| crystal | space group | case | theory | remark | result |
|---|---|---|---|---|---|
| AlInP6Sc3Y | Pmm2, no. 25 | - | GGA-PBE | - | DOS near EF (about ±0.4 eV) 0.171 states/eV per atom |
| InLiO | P4/mmm, no. 123 | - | GGA-PBEsol | - | DOS near EF (about ±0.4 eV) 0.156 states/eV per atom |
| Co9Ta2Ti | P4/mmm, no. 123 | - | LAK | - | DOS near EF (about ±0.4 eV) 0.752 states/eV per atom |
| MoN8Nb7 | Pmm2, no. 25 | - | r²SCAN | - | DOS near EF (about ±0.4 eV) 0.180 states/eV per atom |
| AlCu3Ni2 | Pm, no. 6 | (001)-plane biaxial strain: +2.4% | DFT-LDA | - | DOS near EF (about ±0.4 eV) 0.771 states/eV per atom; spin polarization around the Fermi energy -31.60 %; maximum site-projected spin moment 0.407 μ_B |
| Ge3Ru6Si3Zr | P-6m2, no. 187 | - | GGA-PBEsol | - | DOS near EF (about ±0.4 eV) 0.895 states/eV per atom |
| Fe5SnN6 | C2/m | - | GGA-PBEsol | - | DOS near EF (about ±0.4 eV) 0.899 states/eV per atom; spin polarization around the Fermi energy -56.14 %; maximum site-projected spin moment 2.974 μ_B |
| ZrFeH2 | Cmcm | - | GGA-PBEsol | - | DOS near EF (about ±0.4 eV) 0.487 states/eV per atom; maximum site-projected spin moment 1.553 μ_B |
| HfNZr | Pm, no. 6 | (001)-plane biaxial strain: +0.75% | GGA-PBEsol | - | DOS near EF (about ±0.4 eV) 0.490 states/eV per atom; E(ε) − E(0) 1.520 meV atom⁻¹; average in-plane stress (tensile positive) 2.357 GPa |
| Al7Pd3 | Im-3m, no. 229 | - | r²SCAN | - | DOS near EF (about ±0.4 eV) 0.222 states/eV per atom |
| C2SiTaTi2 | P63mc, no. 186 | - | LAK | - | DOS near EF (about ±0.4 eV) 0.275 states/eV per atom |
| OSc2SeTe | P1, no. 1 | - | GGA-PBE | - | DOS near EF (about ±0.4 eV) 0.139 states/eV per atom |
| Al3N2P | P3m1, no. 156 | at the lattice parameters of Ga3N2P | optB86b-vdW | - | DOS near EF (about ±0.4 eV) 0.059 states/eV per atom |
| CoNiSi4 | C2/m, no. 12 | - | GGA-PBEsol | - | DOS near EF (about ±0.4 eV) 0.183 states/eV per atom |
| C5Cr2Hf2Nb | R3m, no. 160 | FM ordering | r²SCAN | - | DOS near EF (about ±0.4 eV) 0.285 states/eV per atom; spin polarization around the Fermi energy 37.05 %; maximum site-projected spin moment 2.232 μ_B |
| Ge2PbSi | P-4m2, no. 115 | [110] axis strained by -3%, remaining dimensions unchanged | revPBE | - | DOS near EF (about ±0.4 eV) 0.114 states/eV per atom |
| CoNi4Si10 | R-3m, no. 166 | - | GGA-PBE | - | DOS near EF (about ±0.4 eV) 0.238 states/eV per atom |
| HfO2Ti | P-6, no. 174 | - | PBE+U | - | DOS near EF (about ±0.4 eV) 0.135 states/eV per atom |
| FeNi9Pt2 | P4/mmm, no. 123 | uniaxial strain ∥ [001]: +1% | DFT-LDA | - | DOS near EF (about ±0.4 eV) 1.402 states/eV per atom; spin polarization around the Fermi energy -45.96 %; maximum site-projected spin moment 2.805 μ_B |
| CoSe2 | Pa-3, no. 205 | at the lattice parameters of CoTe2 | GGA-PBEsol | doubtful | DOS near EF (about ±0.4 eV) 0.640 states/eV per atom |
| PtSb2 | P31m, no. 157 | at the lattice parameters of PtBi2 | r²SCAN | - | DOS near EF (about ±0.4 eV) 0.410 states/eV per atom |
| S8Sn3V | P2/m, no. 10 | [010] axis strained by -2.4%, remaining dimensions unchanged | r²SCAN | - | DOS near EF (about ±0.4 eV) 0.255 states/eV per atom; spin polarization around the Fermi energy 65.73 %; maximum site-projected spin moment 1.123 μ_B |
| BGaNP | Amm2, no. 38 | at the lattice parameters of AlBNP | r²SCAN+rVV10 | doubtful | DOS near EF (about ±0.4 eV) 0.091 states/eV per atom |
| OSn3 | P312, no. 149 | - | GGA-PBEsol | - | DOS near EF (about ±0.4 eV) 0.395 states/eV per atom |